ordered In<sub>0.5</sub>Ga<sub>1.5</sub>O<sub>3</sub> (R3, no. 146), [0001] axis strained by -2.25%, remaining dimensions unchanged | DFT (PBEsol) | hole effective mass (harmonic mean over directions): 1.583 mₑ | energy difference ΔE with respect to the unstrained lattice: 5.251 meV per atom | uniaxial stress (tension positive): -6.733 GPa